Task: estimate the r2SCAN result for Ba3Ir2O9 (P63/mmc, no. 194) (remark: the magnetic order is undecided).
Answer: magnetic moment per atom 0.00 μB/atom

Task: estimate the r2SCAN result for YInSiO4 (Pnma).
Answer: magnetic moment per atom 0.00 μB/atom

Q: What does r2SCAN give for Li2CdAl (F-43m, no. 216)?
A: The magnetic moment per atom is 0.00 μB/atom.

Task: estimate the r2SCAN result for PtGa5 (I4/mcm, no. 140).
Answer: magnetic moment per atom 0.00 μB/atom

Task: estimate the PBEsol result for VCoB (P-62m, no. 189) (remark: the magnetic order is undecided).
Answer: magnetic moment per atom 0.24 μB/atom

Task: estimate the r²SCAN+U result for Ni11O18 (C2/m).
Answer: magnetic moment per atom 0.00 μB/atom

Task: estimate the PBEsol result for Pr2MgSn4 (Pnma, no. 62) (remark: 4f moments left out).
Answer: magnetic moment per atom 0.00 μB/atom

Q: What does r2SCAN give for Sc2NiS (Cmcm)?
A: The magnetic moment per atom is 0.00 μB/atom.

Q: What does r2SCAN give for kyawthuite (BiSbO4)?
A: The magnetic moment per atom is 0.00 μB/atom.

Q: What does PBEsol give for WMo2Tc3Al (P4/mmm)?
A: The magnetic moment per atom is 0.00 μB/atom.

Task: estimate the r2SCAN result for Be2B2O5 (C2, no. 5).
Answer: magnetic moment per atom 0.00 μB/atom

Task: estimate the HSEsol result for LiCaBr3Cl2 (Ima2, no. 46).
Answer: magnetic moment per atom 0.00 μB/atom